Simulation summary

Q: What does r²SCAN+rVV10 give for the band of the Si-F stretch of F bonded to Si (mixed with the motion of the slab's own bonds; 4 modes per cell) on amorphous SiO₂ slab bearing 4.1 F atoms per nm² of surface (1.5 nm² supercell) (remark: such values missed their lab check in r2SCAN+rVV10; one small patch, and a learned potential made the glass)?
A: The intensity-weighted average harmonic wavenumber is 961 cm⁻¹.

Q: What does r²SCAN+rVV10 give for the band of the antisymmetric Ge-H stretch of GeH3 bonded to Ge (4 modes per cell) at the reacting site after the step Ge2H6(g) → GeH3* + GeH3* (at the two atoms of one dimer (bare Ge and bare Ge)) on Si (001) (2×1 phase, H-capped elsewhere) (2.4 nm² supercell) (remark: the product may have lower forms)?
A: The intensity-weighted average harmonic wavenumber is 2142 cm⁻¹, the anharmonic wavenumber estimated from a Morse potential is 2065 cm⁻¹ and the harmonic vibrational frequency upon H-to-D isotopic substitution is 1527 cm⁻¹.